Simulation summary

aluminum nitride, pair made of a beryllium-on-aluminum substitution and a scandium-on-aluminum substitution (BeAl–ScAl), charge 0, spin 1/2, about C1 symmetry, nucleus: Sc with 4 N at 2.04 to 2.08 Å, part of the defect, 3.78 Å from the atom with the most spin by r2SCAN on HSE06 geometries (remark: not checked against measurements) → ⁴⁵Sc quadrupolar coupling constant CQ -10.9 MHz